[r²SCAN] TiZrNb2O8 (space group No. 139) (remark: doubtful: it includes the strain energy of another functional's geometry): energy of mixing from NbZrO4 and NbTiO4 in the P4/mmm structure = -0.970 meV/atom